{"formula": "Si(100)-(2×1):Cl with Cl–Si–Si–Cl dimers", "case": "F atom (bonded to Hf; F-Hf 1.96 Å) of intact adsorbed HfF4, adsorption density 0.85 nm⁻²", "xc": "r2SCAN ΔSCF on r2SCAN+rVV10 geometries", "remark": "not checked against measurements; at best metastable, as a reacted form is lower", "EB(F 1s) − EB(F 1s, F bonded to Hf in HfF4 gas) [eV]": -2.51, "F 1s initial-state shift vs. Hf-bound F in HfF4(g) [eV]": -0.21, "F 1s core-level shift minus its initial-state part, relative to F bonded to Hf in gas-phase HfF4 [eV]": -2.30}
{"formula": "clean m-HfO2(-111)", "case": "F atom (bonded to C, and to Hf of the surface; one of 2 alike) of intact adsorbed octafluorocyclobutane, adsorption density 0.76 nm⁻²", "xc": "r2SCAN ΔSCF on r2SCAN+rVV10 geometries", "remark": "not checked against measurements", "EB(F 1s) − EB(F 1s, F bonded to C in C4F8 gas) [eV]": -0.50, "F 1s initial-state shift vs. C-bound F in C4F8(g) [eV]": 0.93, "F 1s core-level shift minus its initial-state part, relative to F bonded to C in gas-phase C4F8 [eV]": -1.43}